Q: What does r²SCAN+rVV10 give for a C atom (in C2H5; bonded to 3 H and C) of reacted AlEt3 (split into C4H10Al (on Cu and O) and C2H5O (with O from the slab, with no bond to the surface)) on Cu2O(111) (clean surface) (coverage 0.81 per nm²) (remark: another termination may be more stable; the surface is metastable, as it has a lower form; other products may be lower)?
A: The min. C-H bond distance is 1.09 angstrom, the longest C–H bond length is 1.10 angstrom, the d_C-C is 1.51 angstrom and the height z (z = 0 at the top heavy atom of the adsorbate-free surface) is 2.2 angstrom.

Q: What does r²SCAN+rVV10 give for a C atom (bonded to 3 H and Ga; C-Ga 2.00 Å; one of 2 alike) of intact adsorbed GaMe3 on hydroxylated monoclinic ZrO2(-111), with 4.5 bridging OH per nm² (coverage 0.75 per nm²) (remark: a bond of the surface opens)?
A: The min. C-H bond distance is 1.09 angstrom, the longest C–H bond length is 1.10 angstrom and the height z (z = 0 at the top heavy atom of the adsorbate-free surface) is 1.4 angstrom.

Q: What does r²SCAN+rVV10 give for a C atom (bonded to 3 H and O; one of 4 alike) of intact adsorbed Ti(OMe)4 on clean Rh(111) surface (coverage 1.01 per nm²)?
A: The min. C-H bond distance is 1.09 angstrom, the longest C–H bond length is 1.10 angstrom, the interatomic distance between bonded C and O atoms is 1.42 angstrom and the height z (z = 0 at the top heavy atom of the adsorbate-free surface) is 2.9 angstrom.

Q: What does r²SCAN+rVV10 give for a C atom (bonded to 2 H, N and C; one of 6 alike) of intact adsorbed Ta(NtBu)(NEt2)3 on TiSi2(001) (Strukturbericht C54, clean surface) (coverage 0.64 per nm²) (remark: the thin slab distorts; the surface is metastable, as it has a lower form; partly dissociated, with a bond stretched by over 18%; at best metastable, as a reacted form is lower; a bond of the surface opens)?
A: The min. C-H bond distance is 1.09 angstrom, the longest C–H bond length is 1.10 angstrom, the interatomic distance between bonded C and N atoms is 1.49 angstrom, the d_C-C is 1.53 angstrom and the height z (z = 0 at the top heavy atom of the adsorbate-free surface) is 3.0 angstrom.

Q: What does r²SCAN+rVV10 give for a C atom (in C5H13InNO; bonded to 2 H, N and C) of the adsorbed product of the step O-InMe(dmp)* + H2O → O-In(OH)(dmp)* + CH4 (earlier: InMe2(dmp) binds at O-H and loses Me as CH4; dmp = 3-dimethylaminopropyl) on (0001)-oriented wurtzite-phase ZnO, surface-hydroxylated to 5.6 bridging OH groups/nm² (coverage 0.92 per nm²) (remark: the slab has an unscreened polarization field; the product may have lower forms)?
A: The min. C-H bond distance is 1.09 angstrom, the longest C–H bond length is 1.10 angstrom, the interatomic distance between bonded C and N atoms is 1.47 angstrom, the d_C-C is 1.53 angstrom and the height z (z = 0 at the top heavy atom of the adsorbate-free surface) is 3.9 angstrom.

Task: estimate the r²SCAN+rVV10 result for a C atom (bonded to 2 H and 2 C; one of 2 alike) of intact adsorbed BuNH2 on amorphous SiO2 with 4.1 F per nm² (coverage 0.69 per nm²) (remark: one small patch, and a learned potential made the glass; the surface is metastable, as it has a lower form).
Answer: min. C-H bond distance 1.09 angstrom, longest C–H bond length 1.10 angstrom, d_C-C 1.52 angstrom and height z (z = 0 at the top heavy atom of the adsorbate-free surface) 1.5 angstrom

Task: estimate the r²SCAN+rVV10 result for a C atom (in C4H10Al; bonded to 2 H, C and Al; one of 2 alike) of reacted AlEt3 (split into C4H10AlF (with F from the slab, on F) and C2H5 (on Si)) on β-Si3N4(0001) with 6.0 F and 6.0 NH per nm² (coverage 0.67 per nm²) (remark: other products may be lower).
Answer: min. C-H bond distance 1.09 angstrom, longest C–H bond length 1.10 angstrom, d_C-C 1.54 angstrom, interatomic distance between bonded C and Al atoms 1.95 angstrom and height z (z = 0 at the top heavy atom of the adsorbate-free surface) 2.5 angstrom